r2SCAN+rVV10 predicts that the etch step *Zn + *OH + HF(g) + H2O(g) → *Zn-F + H2O(g) + H2O(g) (HF turning OH into H2O, with H2O as the proton's relay) on hydroxylated wurtzite ZnO(0001) with 5.6 bridging OH per nm² (1.08 nm² cell) (remark: not checked against measurements; a better way to the gas may need less; other bonds change too; the polar slab has an unscreened field) has a desorption energy of both gaseous products of 2.62 eV. ωB97M-V//r2SCAN+rVV10 gives the etch step *Hf + *OH + HF(g) + HF(g) → *Hf-F + HF(g) + H2O(g) (HF turning OH into H2O, with a second HF as the proton's relay) on hydroxylated monoclinic HfO₂ (1̄11) surface with 2.3 terminal OH/nm² and 2.3 bridging OH/nm² (1.31 nm² cell) (remark: not checked against measurements; a better way to the gas may need less) a desorption energy of both gaseous products of 2.40 eV. rev-vdW-DF2//r2SCAN+rVV10 predicts that the etch step (*O)Si(CH3)3 + HF(g) + HF(g) → (*O)SiF(CH3)2 + CH4(g) + HF(g) (HF replacing CH3, with a second HF as the proton's relay) on α-cristobalite SiO₂(101) with mixed OSiMe3/OH termination (2.4 and 2.4 nm⁻², respectively) (1.63 nm² cell) (remark: not checked against measurements; a better way to the gas may need less) has a desorption energy of both gaseous products of 0.42 eV. rev-vdW-DF2//r2SCAN+rVV10 gives the etch step *Sr + *OH + HF(g) + HF(g) → *Sr-F + HF(g) + H2O(g) (HF turning OH into H2O, with a second HF as the proton's relay, with its F going to Sr) on hydroxylated tetragonal SrTiO3(001), SrO-ended, with 3.3 OH that bridge two Sr and 3.3 lattice OH per nm² (1.21 nm² cell) (remark: not checked against measurements; a better way to the gas may need less; other bonds change too; the surface is metastable, as it has a lower form) a desorption energy of both gaseous products of 2.66 eV.